First-principles data

CuIn2TiO6 in Pmmn | r²SCAN+U | volume: 12 Å³ per atom
LiPN2 in I-42d, No. 122 | HSE | theoretical least direct gap: 6.04 eV
Zr2CuSb3 in P-4m2, No. 115 | r²SCAN | net moment: 0.0 μB per atom
ZrNb3 in Fm-3m, No. 225 | GGA-PBE | bulk modulus: 144 GPa